Simulation summary

[r2SCAN] rhombohedral Cd6HgS4Se3 (R3m), In_Cd (site 4 of 6), 1 in 18: substitution energy = 0.80 eV
[rVV10] monoclinic ZrCl2I2 (P2/c), Se_Cl, 1 in 12: substitution energy = 2.41 eV
[SOGGA] B20 RuGe, In_Ru, 1 in 16 (remark: doubtful: it includes the strain energy of another functional's geometry): substitution energy = 1.80 eV
[OFR2] trirutile Ta2VO6, S_O (site 2 of 2), 1 in 24 (remark: not the ground state; doubtful: it includes the strain energy of another functional's geometry): substitution energy = 4.37 eV
[vdW-DF2] trigonal TiMoTe4 (P-3m1), Bi_Te (site 1 of 4), 1 in 24 (remark: doubtful: it includes the strain energy of another functional's geometry): substitution energy = 1.67 eV
[MACE-MPA-0 (machine-learned potential)] NbPd2Al3 (P4/mmm), V substituting for Nb, 1 in 4: substitution energy = 0.54 eV
[HSE06] Ta3ZnC2 (P63/mmc), Zr substituting for Ta (6-fold site), 1 in 24 (remark: doubtful: it includes the strain energy of another functional's geometry): substitution energy = -0.47 eV
[PBEsol] tetragonal CeSi2 (I4_1/amd), Ge_Si, 1 in 20: substitution energy = 0.21 eV